DFT results

beryllium copper iodide BeCu2I4 (I-42m), (101) surface plane, d_slab = 5.3 Å / r²SCAN / calculated band-gap energy: 3.25 eV
In3GaAsSb3 (R3m), (11-20) surface plane, d_slab = 11.2 Å / HSE / calculated band-gap energy: 1.02 eV
ScCr6Ge6 (P6/mmm), (10-11) surface, 3.8 Å film / HISS / calculated band-gap energy: 0.00 eV
magnesium rhodium silicide MgRh2Si (Fm-3m), (110) surface plane, d_slab = 10.5 Å / r²SCAN+D3(BJ) / calculated band-gap energy: 0.00 eV